Simulation summary

the uranium manganese germanide UMn₂Ge₂ (I4/mmm, tetragonal) ((001) in-plane biaxial strain of +1.2%) was studied in DFT-HSE06, where its density of states within about 0.2 eV of the Fermi level equals 0.310 states/eV per atom, its spin polarisation near the Fermi level equals -10.74 % and its largest spin moment on one atom equals 4.108 μB. Within DFT-PBEsol, Al5InP2As4 (P3m1) (+2% uniaxial strain along [1-100]) is found to have an electron effective mass of 0.34 electron masses. SnSiFe6Ge4 (P6/mmm) was studied in DFT-r2SCAN (remark: doubtful: it includes the strain energy of another functional's geometry), where its formation energy equals 0.06 eV per atom. half-Heusler TiPtGe (F-43m) (+2.4% biaxial strain in the (110) plane, other dimensions held) was studied in MS2, where its theoretical band gap equals 0.97 eV. Co₃Pd intermetallic (Imm2, orthorhombic) was studied in WC, where its magnetic moment equals 1.37 μB per atom. Within GFN1-xTB (tight binding), Ga2InPAs2 (P3m1) (+1.5% biaxial strain in the (0001) plane) is found to have a volume of 24.7 Å³ per atom. the manganese iron silicide MnFe₂Si (P4/mmm, tetragonal) (up-up-down spin configuration) was studied in DFT-r2SCAN, where its theoretical band gap equals 0.00 eV. InAl₃Sb₂As₂ (R3m, rhombohedral) was studied in MACE-MPA-0 (machine-learned potential), where its bulk modulus equals 52 GPa. Ge₂Si₅ (R3m, rhombohedral) was studied in GFN1-xTB (tight binding), where its volume equals 22.6 Å³ per atom. Within DFT (LDA), Zr₃S₅Se (P3m1, trigonal) (remark: doubtful: the gap is so narrow that the bands may be crossed or inverted) is found to have a theoretical band gap of 0.03 eV. Within DFT-PBEsol, the rubidium lithium lead fluoride RbLiPbF₆ (P312, trigonal) is found to have a theoretical smallest direct gap of 3.798 eV. Within SCAN, SrLa2SnO6 (R-3) is found to have a formation energy of -3.11 eV per atom. HfZrCN (P4mm, tetragonal) was studied in DFT (LDA), where its density of states within about 0.2 eV of the Fermi level equals 0.208 states/eV per atom. Within PBEsol+SOC, the neptunium nickel silicide NpNi₂Si₂ (I4/mmm, tetragonal) (ε_biax = +2.25% in the (110) plane, all other strains zero) is found to have a magnetic moment of 0.00 μB per atom. Within GW (G₀W₀@HSE06), C2N2S2Se (Pnma) (at 0.5 GPa) is found to have a theoretical smallest direct gap of 4.812 eV. Within DFT-r2SCAN, the gallium scandium nitride Ga₂Sc₃N₅ (C2/m, monoclinic) (ε_biax = +3% in the (010) plane, all other strains zero) is found to have a mean distance to the nearest neighbour of 2.178 Å, a shortest distance from Sc to its first shell of neighbours of 2.221 Å and a longest distance from Sc to its first shell of neighbours of 2.335 Å. Within OFR2, In₂Pt intermetallic (I4/mcm, tetragonal) (remark: doubtful: it includes the strain energy of another functional's geometry) is found to have a formation energy of -0.45 eV per atom. Within r2SCAN+D3(BJ), C₃₄H₄₂N₆NiS₄ (P1̄, triclinic) (3 GPa) is found to have a lowest optical phonon at the zone centre (negative if imaginary) of 31.43 cm⁻¹. Within MACE-MPA-0 (machine-learned potential), Nb₂TiGeC₄ (P3m1, trigonal) is found to have a volume of 13.1 Å³ per atom. Sr2CaNBi (P4/mmm) was studied in DFT-r2SCAN, where its electron effective mass equals 0.12 electron masses. WSe3 (Pm-3m) was studied in optB88-vdW (remark: doubtful: it includes the strain energy of another functional's geometry), where its energy relative to the P4/mbm structure equals 232.2 meV/atom. Within PET-MAD-S 1.6 (machine-learned potential), LaYO₃ (lanthanum yttrium oxide) (R3̄, rhombohedral) ((112̄0) in-plane biaxial strain of -0.75%) is found to have a volume of 15.9 Å³ per atom. B2 CoGa was studied in PBEsol+DMFT, where its largest lasting moment of a d shell in the paramagnet equals 0.213 μB, its largest instantaneous moment of a d shell equals 1.371 μB and its mass enhancement of the quasiparticles equals 1.490. Within DFT-PBEsol, NiPd₂CuSn₄ intermetallic (C2/m, monoclinic) is found to have a lowest optical phonon at the zone centre (negative if imaginary) of 70.15 cm⁻¹. Within rev-vdW-DF2, SiSb₄Te₇ (P3̄m1, trigonal) ((0001) in-plane biaxial strain of -1.2%) is found to have a volume of 30.9 Å³ per atom. the strontium palladium arsenide SrPdAs (P6̄m2, hexagonal) was studied in DFT-PBEsol, where its theoretical band gap equals 0.00 eV. Within LAK, SnGe₂Si₃N₈ (Cc, monoclinic) is found to have an electron effective mass of 0.37 electron masses. C15H7Cl2N4O2 (P21/c) (at 1 GPa) was studied in r2SCAN+D3(BJ), where its electron effective mass equals 0.83 electron masses. the gold gallium phosphide Au₄Ga₃P₃ (P3m1, trigonal) was studied in DFT-PBEsol, where its density of states within about 0.2 eV of the Fermi level equals 0.335 states/eV per atom. Within DFT-HSE06, W2Mo (Cmcm) (+1.6% biaxial strain in the (001) plane) is found to have a density of states within about 0.2 eV of the Fermi level of 0.360 states/eV per atom. CdPb4S4Se (R3m) was studied in DFT-PBEsol, where its hole mass (harmonic mean over directions) equals 0.193 m_e. Within DFT-PBEsol, CuV₂O₆ (copper metavanadate) (P1̄, triclinic) is found to have a formation energy of -1.98 eV per atom.